First-principles data

Task: estimate the HSE result for substitutional hafnium (Hf_C) in diamond (C) (charge +1, spin 1/2, about Cs symmetry, nucleus: C with 4 C at 1.51 to 1.60 Å and 1 Hf at 2.27 Å, 1.53 Å from the atom with the most spin, mean of 2 alike).
Answer: principal ¹³C hyperfine value (smallest in size) -4.58 MHz, principal ¹³C hyperfine value (middle in size) -9.38 MHz, principal ¹³C hyperfine value (largest in size) -10.4 MHz and core-polarization part of the isotropic ¹³C hyperfine coupling 0.21 MHz